Calculated properties

compound	system	theory	remark	result
O_i below the Mo/Si-terminated tetragonal MoSi2(110) surface (subsurface interstitial)	weakest-bound O at 9.3 atoms/nm² (5/cell), most stable subsurface site at depth ≤ 2.15 Å, others still adsorbed	rev-vdW-DF2	metastable, as a structure with a displaced host atom lies lower	vertical position of O above the clean surface's outermost atoms -0.42 angstrom; shortest O–Si distance 1.66 angstrom; distance from O to its nearest O neighbor in the adlayer 2.49 angstrom; Bader effective charge of O -1.42 e
O adatom on the mixed Si/Ti-terminated Ti5Si3(0001) surface	O coverage 10.4 atoms/nm² (5 per cell), most weakly bound adatom at its most stable site, the rest staying adsorbed	rev-vdW-DF2	metastable, as a structure with one of the layer's atoms under the surface lies lower	vertical position of O above the clean surface's outermost atoms 0.60 angstrom; shortest O–Si distance 1.69 angstrom; shortest O–Ti distance 1.99 angstrom; distance from O to its nearest O neighbor in the adlayer 2.35 angstrom; Bader effective charge of O -1.36 e
interstitial oxygen just below the ruthenium (10-10) surface	adsorbate density 4.3 O nm⁻² (3/cell), lowest-energy position of the weakest-bound atom for depths from 2.15 to 4.3 Å, remaining adsorbates on the surface	rev-vdW-DF2	-	vertical position of O above the clean surface's outermost atoms -2.99 angstrom; shortest O–Ru distance 1.89 angstrom; distance from O to its nearest O neighbor in the adlayer 5.85 angstrom; Bader effective charge of O -0.92 e